Computed values

crystal & space group & system & functional & remark & lattice thermal conductivity κL at 200 K [W/m-K] & lattice thermal conductivity κL at 400 K [W/m-K] & lattice thermal conductivity κL at 600 K [W/m-K] \\
\hline
wurtzite InN & P63mc & B on In's site, charge +1, 1 unpaired electron, B relaxed off the site, no free-carrier scattering, 1e20 defects/cm³, averaged over directions & r²SCAN + T-matrix and Boltzmann transport & this method missed its lab check on dopants that give free carriers; the defect's scattering is probably a little low; leaves out scattering by the defect's spin or reorientation & 61.4 & 36.3 & 26.5 \\
wurtzite OZn & P6₃mc & bromine atom occupying an oxygen lattice site (Br_{O}), charge +1, no free-carrier scattering, 1e20 defects/cm³, averaged over directions & HSE06 (partly with r²SCAN force constants) + T-matrix and Boltzmann transport & the same calculation in r2SCAN missed its lab check on dopants that give free carriers; the defect's scattering is probably a little low & 49.5 & 25.2 & 16.7 \\
beta-N₄Si₃ & - & arsenic atom occupying a nitrogen lattice site (As_{N}), 6h N site, charge -2, As relaxed off the site, no free-carrier scattering, 1e20 defects/cm³, averaged over directions & HSE06 (partly with r²SCAN force constants) + T-matrix and Boltzmann transport & the same calculation in r2SCAN missed its lab check on dopants that give free carriers; the defect's scattering is probably a little low; may not be converged in the phonon mesh; this method makes the pure crystal's conductivity far too high & 87.0 & 50.6 & 38.3 \\
ZnTe & F-43m & Ga on Zn's site, charge +1, no free-carrier scattering, 1e20 defects/cm³ & PBEsol (partly with r²SCAN force constants) + T-matrix and Boltzmann transport & the same calculation in r2SCAN missed its lab check on dopants that give free carriers; the defect's scattering is probably a little low & 33.3 & 14.2 & 8.26 \\
4H-CSi & P6₃mc & ruthenium atom occupying a carbon lattice site (Ru_{C}), 4H polytype, quasi-cubic (k) C site, neutral, 1e20 defects/cm³, averaged over directions & HSE06 (partly with r²SCAN force constants) + T-matrix and Boltzmann transport & the same calculation in r2SCAN missed its lab check; from a small supercell, whose images affect the defect strongly; rough, as it relaxed to another structure than r2SCAN's; that move may be an artifact of one k-point & 214 & 110 & 79.2 \\
bixbyite In2O3 & Ia-3 & B on In's site, C2-symmetric In site, charge +2, B relaxed off the site, no free-carrier scattering, 1e20 defects/cm³ & r²SCAN + T-matrix and Boltzmann transport & this method missed its lab check on dopants that give free carriers; the defect's scattering is probably a little low & 14.3 & 7.56 & 5.40 \\
zinc-blende AlP & F4̄3m & ruthenium atom occupying an aluminum lattice site (Ru_{Al}), charge +1, no free-carrier scattering, 1e20 defects/cm³ & PBEsol (partly with r²SCAN force constants) + T-matrix and Boltzmann transport & the same calculation in r2SCAN missed its lab check on dopants that give free carriers; the defect's scattering is probably a little low & 59.4 & 32.5 & 22.8 \\
AlSb & F-43m & S on Sb's site, charge +1, no free-carrier scattering, 1e20 defects/cm³ & r²SCAN + T-matrix and Boltzmann transport & this method missed its lab check on dopants that give free carriers; the defect's scattering is probably a little low & 43.7 & 24.2 & 16.7 \\
periclase (MgO) & - & phosphorus at an interstitial site (Pᵢ), charge -1, no free-carrier scattering, 1e20 defects/cm³ & r²SCAN + T-matrix and Boltzmann transport & this method missed its lab check on dopants that give free carriers; the defect's scattering is probably a little low & 41.2 & 25.1 & 17.9 \\
m-HfO₂ & - & phosphorus at an interstitial site (Pᵢ), charge +3, no free-carrier scattering, 1e20 defects/cm³, averaged over directions & HSE06 (partly with r²SCAN force constants) + T-matrix and Boltzmann transport & the same calculation in r2SCAN missed its lab check on dopants that give free carriers; the defect's scattering is probably a little low; the host's anharmonic force constants fit less well than usual & 13.6 & 7.62 & 5.50 \\
diamond-cubic Ge & Fd3̄m & substitutional cobalt dopant (Co_{Ge}), neutral, 1 unpaired electron, 1e20 defects/cm³ & PBEsol (partly with r²SCAN force constants) + T-matrix and Boltzmann transport & the same calculation in r2SCAN missed its lab check; leaves out scattering by the defect's spin or reorientation; from a small supercell, whose images affect the defect strongly; the host's gap nearly or wholly closes in this functional; sensitive to a small gap between the defect's levels & 41.3 & 23.2 & 16.1 \\
m-O₂Zr & - & nickel at an interstitial site (Niᵢ), charge +2, no free-carrier scattering, 1e20 defects/cm³, averaged over directions & r²SCAN + T-matrix and Boltzmann transport & this method missed its lab check on dopants that give free carriers; the defect's scattering is probably a little low; the host's anharmonic force constants fit less well than usual & 14.0 & 7.26 & 5.15 \\
α-Ga₂O₃ & - & tungsten atom occupying a gallium lattice site (W_{Ga}), charge +3, no free-carrier scattering, 1e20 defects/cm³, averaged over directions & PBEsol (partly with r²SCAN force constants) + T-matrix and Boltzmann transport & the same calculation in r2SCAN missed its lab check on dopants that give free carriers; the defect's scattering is probably a little low & 17.0 & 8.80 & 6.16 \\
wurtzite GaN & P63mc & Ce on Ga's site, charge +1, no free-carrier scattering, 1e20 defects/cm³, averaged over directions & r²SCAN + T-matrix and Boltzmann transport & this method missed its lab check on dopants that give free carriers; the defect's scattering is probably a little low & 114 & 73.9 & 56.0 \\
zinc-blende AsGa & F4̄3m & silicon at an interstitial site (Siᵢ), neutral, 1e20 defects/cm³ & r²SCAN + T-matrix and Boltzmann transport & this method missed its lab check; its structure depends on the supercell's size & 19.4 & 12.6 & 9.44 \\
wurtzite AlN & P63mc & Co on Al's site, charge +1, 5 unpaired electrons, no free-carrier scattering, 1e20 defects/cm³, averaged over directions & r²SCAN + T-matrix and Boltzmann transport & this method missed its lab check on dopants that give free carriers; the defect's scattering is probably a little low; leaves out scattering by the defect's spin or reorientation & 303 & 140 & 94.8 \\
zinc-blende InAs & F-43m & Pb on In's site, charge +1, no free-carrier scattering, 1e20 defects/cm³ & PBEsol (partly with r²SCAN force constants) + T-matrix and Boltzmann transport & the same calculation in r2SCAN missed its lab check on dopants that give free carriers; the defect's scattering is probably a little low; the host's gap nearly or wholly closes in this functional & 22.4 & 11.1 & 7.07 \\
ZnInGaO4 & R3m & As on O's site, ordered model, (1 Ga + 3 Zn)-coordinated O site, neutral, 1 unpaired electron, 1e20 defects/cm³, averaged over directions & PBEsol (partly with r²SCAN force constants) + T-matrix and Boltzmann transport & the same calculation in r2SCAN missed its lab check; leaves out scattering by the defect's spin or reorientation; the real, disordered material conducts heat much less well & 19.3 & 10.2 & 7.21 \\
zinc-blende AlAs & - & tantalum atom occupying an aluminum lattice site (Ta_{Al}), charge +2, no free-carrier scattering, 1e20 defects/cm³ & PBEsol (partly with r²SCAN force constants) + T-matrix and Boltzmann transport & the same calculation in r2SCAN missed its lab check on dopants that give free carriers; the defect's scattering is probably a little low; from a small supercell, whose images affect the defect strongly & 27.7 & 17.2 & 12.8 \\
zinc-blende GeSi & F4̄3m & iridium atom occupying a germanium lattice site (Ir_{Ge}), ordered model, neutral, 1 unpaired electron, 1e20 defects/cm³ & r²SCAN + T-matrix and Boltzmann transport & this method missed its lab check; leaves out scattering by the defect's spin or reorientation; the real, disordered material conducts heat much less well & 40.5 & 26.3 & 20.7 \\
zinc-blende InP & F4̄3m & potassium atom occupying an indium lattice site (K_{In}), charge -2, K relaxed off the site, no free-carrier scattering, 1e20 defects/cm³ & r²SCAN + T-matrix and Boltzmann transport & this method missed its lab check on dopants that give free carriers; the defect's scattering is probably a little low & 21.3 & 13.0 & 9.43 \\